Computed values

## Pb3SbTe2 (Immm)
r²SCAN+rVV10 results
modulus of rigidity (G): 19 GPa
elastic modulus (E): 50 GPa

## HoRhO3 (P2_1/m)
r²SCAN+U results
modulus of rigidity (G): 43 GPa
elastic modulus (E): 119 GPa

## CdGa2SnP4 (I-42m)
r²SCAN+rVV10 results
modulus of rigidity (G): 42 GPa
elastic modulus (E): 106 GPa

## ordered Mg0.5Zn0.5Te (I-42d)
r²SCAN+rVV10 results
modulus of rigidity (G): 18 GPa
elastic modulus (E): 47 GPa

## Ni4GeTe2 (R-3m)
DFT (PBEsol) results
modulus of rigidity (G): 35 GPa
elastic modulus (E): 91 GPa

## Ti5Al2C3 (R-3m)
DFT (r2SCAN) results
modulus of rigidity (G): 132 GPa
elastic modulus (E): 310 GPa

## CuMnF6 (P-1)
r²SCAN+U results
modulus of rigidity (G): 26 GPa
elastic modulus (E): 65 GPa

## Ba3Al2ThO8 (P21)
DFT (PBEsol) results
modulus of rigidity (G): 45 GPa
elastic modulus (E): 114 GPa

## Zr5CoSb3 (P63/mcm)
DFT (PBEsol) results
modulus of rigidity (G): 70 GPa
elastic modulus (E): 177 GPa

## La2W3O12 (C2/c)
r²SCAN+U results
modulus of rigidity (G): 30 GPa
elastic modulus (E): 78 GPa

## BaGa3AlThN6 (P1)
DFT (r2SCAN) results
modulus of rigidity (G): 60 GPa
elastic modulus (E): 159 GPa

## half-Heusler LuPtSb (F-43m)
r²SCAN+rVV10 results
modulus of rigidity (G): 58 GPa
elastic modulus (E): 150 GPa

## KIn5Te6 (P-3m1)
r²SCAN+rVV10 results
modulus of rigidity (G): 18 GPa
elastic modulus (E): 48 GPa

## Bi2O(SeO4)2 (P-1)
DFT (r2SCAN) results
modulus of rigidity (G): 22 GPa
elastic modulus (E): 54 GPa

## Mg4MnO5 (R-3m)
r²SCAN+U results
modulus of rigidity (G): 116 GPa
elastic modulus (E): 282 GPa

## TlAsO3 (P21/c)
DFT (r2SCAN) results
modulus of rigidity (G): 7 GPa
elastic modulus (E): 20 GPa

## YInTe2 (R-3m)
r²SCAN+rVV10 results
modulus of rigidity (G): 22 GPa
elastic modulus (E): 54 GPa

## Tl5V3O12 (Ia-3d)
r²SCAN+U results
modulus of rigidity (G): 26 GPa
elastic modulus (E): 71 GPa

## Cu2ZnBr4 (I-42m)
r²SCAN+rVV10 results
modulus of rigidity (G): 11 GPa
elastic modulus (E): 30 GPa

## HfZr2Pd (P4/nmm)
DFT (r2SCAN) results
modulus of rigidity (G): 45 GPa
elastic modulus (E): 121 GPa

## MgNbB4 (P6/mmm)
DFT (r2SCAN) results
modulus of rigidity (G): 180 GPa
elastic modulus (E): 417 GPa

## Ta2MoN3 (P-62m)
DFT (r2SCAN) results
modulus of rigidity (G): 204 GPa
elastic modulus (E): 514 GPa

## La6Ga24Sb29 (P-3m1)
DFT (PBEsol) results
modulus of rigidity (G): 27 GPa
elastic modulus (E): 70 GPa

## Mg3IrPt2Bi3 (P3m1)
r²SCAN+rVV10 results
modulus of rigidity (G): 33 GPa
elastic modulus (E): 90 GPa